Calculated properties

Formula  Symmetry  Case  Theory  Average volume per atom [Å^3/atom]
Nb4HfC2N3  R3m, #160  -1.6% equibiaxial strain in (0001)  DFT (PBEsol)  11